Simulation summary

compound & symmetry & case & functional & remark & result \\
\hline
A15 Nb$_{3}$Au & - & biaxial ε$_{∥}$ = +1%, (110) plane & vdW-DF3-opt2 & - & average DOS within approximately ±0.2 eV of the Fermi level 1.432 states/eV per atom; strain energy per atom 2.739 meV atom⁻¹; mean in-plane stress σ$_{∥}$ (positive = tensile) 2.567 GPa \\
SrLaRu2Sn2 & P4mm & - & r2SCAN & - & average DOS within approximately ±0.2 eV of the Fermi level 0.724 states/eV per atom; isotropically averaged Drude plasma energy 2.147 eV; bare in-plane plasma frequency ω$_{p}$,ab 2.231 eV; intraband plasma energy for polarisation parallel to the c axis 1.969 eV; ρ$_{0λ}$ averaged over transport directions 26.09 10⁻¹⁶ Ω m²; (ρλ)_ab 23.88 10⁻¹⁶ Ω m² \\
Hf$_{3}$Rh$_{2}$Pt & P4/mmm & - & r2SCAN & doubtful & average DOS within approximately ±0.2 eV of the Fermi level 0.846 states/eV per atom \\
Mo$_{3}$Al$_{5}$ & Cmmm & constrained to the Ta$_{3}$Al$_{5}$ lattice & GAM & - & average DOS within approximately ±0.2 eV of the Fermi level 0.851 states/eV per atom \\
ScInSb$_{2}$Te$_{6}$ & R3m & - & r2SCAN+rVV10 & - & average DOS within approximately ±0.2 eV of the Fermi level 0.170 states/eV per atom \\
Li4Pd4Ge & I4/mmm & - & PBEsol & - & average DOS within approximately ±0.2 eV of the Fermi level 0.443 states/eV per atom; elastic stiffness constant C$_{11}$ 212.5 GPa; elastic stiffness constant C$_{12}$ 40.31 GPa; elastic stiffness constant C$_{13}$ 65.77 GPa; elastic stiffness constant C$_{33}$ 120.8 GPa; elastic stiffness constant C$_{44}$ 53.35 GPa \\
Zr$_{3}$Co & Cmcm & - & r2SCAN+SOC & - & average DOS within approximately ±0.2 eV of the Fermi level 1.169 states/eV per atom \\
SrZn2InSi & I4mm & - & HSE12s & - & average DOS within approximately ±0.2 eV of the Fermi level 0.188 states/eV per atom \\
TiCu2Al & Fm-3m & -0.8% biaxial strain in the (001) plane & r2SCAN & - & average DOS within approximately ±0.2 eV of the Fermi level 0.396 states/eV per atom; ⟨v$_{F}$⟩ 5.317 10⁵ m/s; strain energy per atom 0.467 meV atom⁻¹; mean in-plane stress σ$_{∥}$ (positive = tensile) -0.930 GPa \\
Ni$_{5}$Al & Cmmm & - & HSE06 & - & average DOS within approximately ±0.2 eV of the Fermi level 0.204 states/eV per atom; near-E$_{F}$ spin polarization 15.02 %; max. atomic spin moment m$_{s}$ 0.816 μ_B \\
Ru$_{2}$Cu & I4/mmm & - & r2SCAN+SOC & - & average DOS within approximately ±0.2 eV of the Fermi level 0.710 states/eV per atom; ⟨v$_{F}$⟩ 5.119 10⁵ m/s \\
RuPt4 & I4/m & - & HSE06 & - & average DOS within approximately ±0.2 eV of the Fermi level 0.807 states/eV per atom; G$_{H}$ 112.2 GPa; VRH-averaged elastic modulus E 298.8 GPa; elastic stiffness constant C$_{11}$ 428.9 GPa; elastic stiffness constant C$_{12}$ 218.0 GPa; elastic stiffness constant C$_{13}$ 235.6 GPa \\
SrLiZn & P4/nmm & - & r2SCAN & - & average DOS within approximately ±0.2 eV of the Fermi level 0.773 states/eV per atom \\
YAuZn$_{2}$Ga & I$\bar{4}$m2 & - & rMS-RPBEl & - & average DOS within approximately ±0.2 eV of the Fermi level 0.464 states/eV per atom \\
Lu2Mn3NiSn4 & C222 & - & HSE06 & - & average DOS within approximately ±0.2 eV of the Fermi level 0.341 states/eV per atom; near-E$_{F}$ spin polarization -43.45 %; max. atomic spin moment m$_{s}$ 4.298 μ_B \\
MnNi$_{7}$ & Fm$\bar{3}$m & - & HSE06 & - & average DOS within approximately ±0.2 eV of the Fermi level 0.359 states/eV per atom; near-E$_{F}$ spin polarization -30.11 %; max. atomic spin moment m$_{s}$ 3.923 μ_B \\
ZrTa$_{2}$C & Cmmm & biaxial ε$_{∥}$ = +2%, (001) plane & r2SCAN & - & average DOS within approximately ±0.2 eV of the Fermi level 0.572 states/eV per atom; ⟨v$_{F}$⟩ 3.648 10⁵ m/s; strain energy per atom 17.27 meV atom⁻¹; mean in-plane stress σ$_{∥}$ (positive = tensile) 8.104 GPa \\
Sc$_{2}$RuCo & Fm$\bar{3}$m & - & SOGGA11 & doubtful: the average over energy may be far from the value at the Fermi level itself, and can even change the other way & average DOS within approximately ±0.2 eV of the Fermi level 0.743 states/eV per atom \\
AgTi & P$\bar{6}$m2 & - & HSE12 & - & average DOS within approximately ±0.2 eV of the Fermi level 0.390 states/eV per atom \\
ordered PtSe$_{1.5}$Te$_{0.5}$ & P3m1 & pressure: 0.5 GPa & r2SCAN+D3(BJ) & - & average DOS within approximately ±0.2 eV of the Fermi level 0.262 states/eV per atom \\
Ca2NiPtGa & Imm2 & at 4.5 GPa & r2SCAN & - & average DOS within approximately ±0.2 eV of the Fermi level 0.465 states/eV per atom \\
Ta$_{2}$RuNi & P4/mmm & - & BEEF-vdW & - & average DOS within approximately ±0.2 eV of the Fermi level 0.896 states/eV per atom; ⟨v$_{F}$⟩ 4.599 10⁵ m/s \\
ordered W$_{0.5}$Mo$_{0.5}$Pt & P4/mmm & - & HSE06 & - & average DOS within approximately ±0.2 eV of the Fermi level 0.540 states/eV per atom; ⟨v$_{F}$⟩ 6.258 10⁵ m/s \\
NbSi & P2$_{1}$3 & - & PBEsol & - & average DOS within approximately ±0.2 eV of the Fermi level 0.527 states/eV per atom; E − E(Cmcm) 106.8 meV atom⁻¹ \\
AgGaO$_{2}$ (silver gallium oxide) & I$\bar{4}$2d & - & PBEsol & - & average DOS within approximately ±0.2 eV of the Fermi level 0.271 states/eV per atom \\
CoPdNi4 & P3m1 & -1.2% uniaxial strain along [11-20] & PBEsol & - & average DOS within approximately ±0.2 eV of the Fermi level 1.386 states/eV per atom; near-E$_{F}$ spin polarization -74.07 %; max. atomic spin moment m$_{s}$ 1.752 μ_B; strain energy per atom 1.496 meV atom⁻¹; uniaxial stress σ (positive in tension) -3.750 GPa \\
Zr2NbC2N & I4/mmm & - & BEEF-vdW & - & average DOS within approximately ±0.2 eV of the Fermi level 0.328 states/eV per atom \\
Ta$_{4}$FeCo & I422 & - & SG4 & - & average DOS within approximately ±0.2 eV of the Fermi level 1.002 states/eV per atom \\
Cu$_{3}$PS$_{4}$ (copper thiophosphate) & P$\bar{4}$3m & - & AM05+SOC & - & average DOS within approximately ±0.2 eV of the Fermi level 0.120 states/eV per atom \\
Sr$_{2}$AgGa & Amm2 & - & r2SCAN & - & average DOS within approximately ±0.2 eV of the Fermi level 0.776 states/eV per atom; ⟨v$_{F}$⟩ 4.172 10⁵ m/s; isotropically averaged Drude plasma energy 3.942 eV; ρ$_{0λ}$ averaged over transport directions 16.31 10⁻¹⁶ Ω m² \\
PbSi$_{3}$Ge$_{4}$ & R3m & - & MVS & - & average DOS within approximately ±0.2 eV of the Fermi level 0.075 states/eV per atom \\
Cu$_{2}$Zn$_{3}$ & P$\bar{3}$m1 & constrained to the Cu$_{2}$Al$_{3}$ lattice & HSE06 & - & average DOS within approximately ±0.2 eV of the Fermi level 0.314 states/eV per atom \\